uncovered Ru(0001) compared with a SiOCH surrogate, methylated amorphous SiO<sub>2</sub> carrying 2.8 Si-bound CH<sub>3</sub> and 1.4 OH per nm², initial uptake of tricarbonyl(2,3-dimethylbutadiene)ruthenium after the inhibitor bis(dimethylamino)dimethylsilane (100 Pa; a layer with a one-molecule gap in each cell wherever it stays, which leaves SiOCH with none), p<sub>precursor</sub> = 10 Pa by transition-state theory on rev-vdW-DF2//r²SCAN+rVV10 (no better than guessing on published processes) (remark: this method missed its lab check on sticking probabilities; first steps on ideal surfaces, not a film's selectivity; one patch of a glass that a learned potential made; the slab may have a lower form; this approach missed its lab check on selectivity; uptake on Ru(0001) may be too high; uptake on SiOCH may be too low) -> log10 uptake rate on Ru(0001) minus log10 uptake rate on SiOCH at 150 °C 14.3
(-111)-oriented monoclinic ZrO<sub>2</sub> after surface hydroxylation (4.5 × 10¹⁴ OH/cm² in bridging sites), C atom (in C7H12NOZr; bonded to 3 H and N; one of 2 alike) of the adsorbed product of the step O-Zr(C5H5)(NMe2)2* + H2O → O-Zr(C5H5)(NMe2)(OH)* + HNMe2 (earlier: ZrCp(NMe2)3 binds at O-H and loses NMe2 as HNMe2), areal coverage of 0.75 per square nanometer by r²SCAN ΔSCF on r²SCAN+rVV10 geometries (remark: its lab check passed, but had no case like this; the product may have lower forms) -> C 1s XPS peak position on a binding-energy scale zeroed at the adsorbate-free surface's vacuum level and calibrated with one measured line 290.02 eV
surface reaction CCHCHCHCCH<sub>2</sub>CH<sub>2</sub>CO* + O* ⟶ CCHCHCHCCHCH<sub>2</sub>CO* + OH* on the Rh(211) slab by harmonic transition-state theory on optB88-vdW//rev-vdW-DF2 (remark: the same calculation in rev-vdW-DF2 missed its lab check on barriers) -> log₁₀(k<sub>1</sub>/s⁻¹), forward step, per site with θ = 1 for each adsorbed reactant, T = 200 °C -1.0, log₁₀(k<sub>1</sub>/s⁻¹), forward step, per site with θ = 1 for each adsorbed reactant, T = 300 °C 1.3, log₁₀(k<sub>1</sub>/s⁻¹), forward step, per site with θ = 1 for each adsorbed reactant, T = 400 °C 2.9, log10(k<sub>rev</sub>/s⁻¹) at 300 °C, per site at unit coverages -2.6
hydroxylated anatase TiO<sub>2</sub>(001) at a terminal OH coverage of 4.7 nm⁻², C atom (bonded to H, O and 2 C) of intact adsorbed iPrOH, areal coverage of 0.78 per square nanometer by HSE06 ΔSCF on r²SCAN+rVV10 geometries (remark: not checked against measurements; the real surface's full reconstruction is left out) -> core-level C 1s binding-energy shift (relative to C bonded to H, O and 2 C in gaseous iPrOH) -0.08 eV
interstitial V in amorphous SiO<sub>2</sub>, in charge state +2, E<sub>F</sub> = (E<sub>VBM</sub> + E<sub>CBM</sub>)/2, averaged over the most favourable site per cell by r²SCAN+rVV10 on r²SCAN geometries (remark: not checked against measurements; a learned potential made the glass) -> dissolution energy relative to bulk V 1.88 eV, solution energy with a gas-phase V atom as reference -3.04 eV
a-InGaZnO<sub>4</sub>, O atom (bonded to 1 In and 2 Ga at 1.84 to 2.12 Å), defect-free, melt-quenched sample 3 by LAK on r²SCAN geometries (remark: such values missed their lab check; a learned potential made the glass) -> nuclear quadrupole coupling constant C_Q of ¹⁷O 5.04 MHz
O-precovered Ru(0001) (0.25 ML, hcp sites, 2×2), Ga atom (bonded to 3 C, and to O of the surface) of intact adsorbed GaEt3, areal coverage of 0.99 per square nanometer by PBEsol ΔSCF on r²SCAN+rVV10 geometries (remark: not checked against measurements; at best metastable, as a reacted form is lower) -> core-level Ga 2p3/2 binding-energy shift (relative to Ga bonded to 3 C in gaseous GaEt3, after adding the adsorbate-free surface's work function) -1.54 eV
L12 Al3Sc(111) / 4 atomic planes of hcp Ti(0001) / L12 Al3Sc(111) junction, stack read upward, surface meshes matched 1:4:1 by count, imposed strain up to 1%, close-packed rows and the two electrodes each aligned by LAK + Landauer transport (remark: the same calculation in r2SCAN missed its lab check on sharp joins of pure metals; an idealized interface) -> RA 7.56 fΩ m², average reflection probability R 80.4 %, area-normalized Landauer conductance 0.1064 ×10¹⁵ S/m²
HfO<sub>2</sub>:Ca (6.25 cat%) in the monoclinic P21/c phase with compensating V_O on 3.12% of sites, in-plane lattice fixed to the polar phase's (001) plane at +2% biaxial strain, most stable orientation of this phase, one Hf<sub>30</sub>Ca<sub>2</sub>O<sub>62</sub> special quasirandom structure by DFT (PBEsol) (remark: not checked against measurements) -> shortest axis of the pseudocubic unit cell 5.122 angstrom, intermediate pseudocubic lattice parameter 5.137 angstrom, max(a<sub>pc</sub>, b<sub>pc</sub>, c<sub>pc</sub>) 5.343 angstrom
gas-phase silyl group transfer between Nb(CH<sub>3</sub>O)<sub>5</sub> and SiH<sub>4</sub> producing Nb(CH<sub>3</sub>O)<sub>4</sub>(SiH<sub>3</sub>) and CH<sub>3</sub>OH by PBE0-D3(BJ)//ωB97X-D3(BJ) (remark: not checked against measurements) -> ΔH‡(298 K) relative to separated reactants on the singlet surface 111.1 kJ/mol
low-temperature LaIr<sub>2</sub>Si<sub>2</sub>, r2SCAN-relaxed structure by LAK + Boltzmann transport with a constant mean free path (remark: the same calculation in r2SCAN missed its lab check; so anisotropic that a polycrystal's value can lie far from the mean) -> Hall carrier density at 295 K from the absolute value of the average Hall coefficient 2.06 ×10²² cm⁻³, Hall mobility at 295 K normalized to a 1 nm mean free path 1.60 cm2/V·s
the gas-phase dissociation Ir(acac)3 → Ir(acac)2 + acac, acac: acetylacetonato by r²SCAN-D4//ωB97X-D3(BJ) (remark: not checked against measurements) -> BDE(0 K) 3.38 eV